Task: estimate the r2SCAN result for Se on O's site in monoclinic HfO2 (P21/c) (on the O site with 4 Hf neighbours at a mean 2.20 Å, net spin 1 μB at charge +5 and 0 μB at charge +4) (remark: it has rearranged away from the named sites; one charge is never the lowest (negative U); an unsure charge correction; one charge would lose its carrier to a band; from an extrapolated curve; such values missed their lab check).
Answer: Franck–Condon relaxation energy in charge state +5 after a vertical transition from charge state +4 0.61 eV and dimensionless Huang–Rhys coupling constant S for the defect relaxing in charge state +5 from its charge +4 geometry 17